Simulation summary

w-AlN, calcium–vacancy defect pair (Ca_Al–V_N), energetically preferred configuration in each charge state / DFT-r2SCAN (remark: not checked against measurements) / lowest principal value of the defect elastic dipole, q = +1, Fermi energy at the valence-band maximum (expansion positive) 12.5 eV / intermediate principal value of the elastic dipole tensor (positive = expansive) for charge state +1, Fermi level at the VBM 15.1 eV / elastic dipole tensor, max. principal value (q = +1, E_F at VBM, > 0 for expansion) 16.5 eV